First-principles data

According to r²SCAN, SrCa5Au6 [Cmmm] has a reflectance (λ = 450 nm) of 44 %, a reflectance (λ = 550 nm) of 35 %, a reflectance (λ = 633 nm) of 60 % and a reflectance (λ = 650 nm) of 64 %.
At the r²SCAN level, Ca4PdAu [P4/mmm] shows a volume-normalized absorption cross section of a small nanosphere in water (400–700 nm) of 59 μm²/μm³ and a volume-normalized absorption cross section of a small nanosphere in water (700–1350 nm) of 5.2 μm²/μm³.
According to r²SCAN, Li6CdTl5 [Immm] has a ⟨V_Bader⟩(Li) of 3.8 Å^3, a ⟨V_Bader⟩(Cd) of 32.0 Å^3 and a ⟨V_Bader⟩(Tl) of 36.9 Å^3.
According to r²SCAN, BaB12H12 [P31c] has a Ba 5p electron count per atom (filled states) of 6.0, a band center ε_5p − E_VBM of occupied Ba states of -10.90 eV, a B 2p electron count per atom (filled states) of 2.4, a band center ε_2p − E_VBM of occupied B states of -2.25 eV, a H 1s electron count per atom (filled states) of 1.0 and a band center ε_1s − E_VBM of occupied H states of -2.38 eV.